DFT results

Co (space group Fm-3m), Zn on Co's site; RPBE; local magnetic moment on the solute atom -0.1 μB; total magnetization change on defect formation -2.4 μB
C54 TiSi2 (space group Fddd), Cr on Ti's site next to a vacancy of Ti, in the lowest form on its migration path; DFT-PBEsol (remark: not checked against measurements); local magnetic moment on the solute atom 0.0 μB; total magnetization change on defect formation 0.0 μB
Ag, substitutional chromium (Cr_Ag); DFT-PBEsol; local magnetic moment on the solute atom 3.7 μB; total magnetization change on defect formation 4.2 μB
Rh, substitutional manganese (Mn_Rh); DFT-PBEsol; local magnetic moment on the solute atom 2.7 μB; total magnetization change on defect formation 1.8 μB